According to DFT-PBE, Na4HI3 [Pm-3m, No. 221] has a Hill-averaged shear modulus GH of 8.82 GPa, an isotropic Young's modulus in the Voigt–Reuss–Hill (VRH) scheme of 22.20 GPa, a highest zone-center phonon frequency of the computed cell of 250.7 cm^-1, a polycrystalline Poisson's ratio ν (Hill average) of 0.259, an isotropic aggregate VP of 2.970 km s⁻¹ and a S-wave velocity of the polycrystalline material of 1.694 km s⁻¹.
At the MACE-MPA-0 (machine-learned potential) level, AlTi2B [P6_3/mmc, No. 194] shows a Hill-averaged shear modulus GH of 51.71 GPa, an isotropic Young's modulus in the Voigt–Reuss–Hill (VRH) scheme of 134.5 GPa, an elastic stiffness c11 of 158.1 GPa, an elastic stiffness c12 of 95.48 GPa, an elastic stiffness c13 of 75.69 GPa and an elastic stiffness c33 of 201.0 GPa.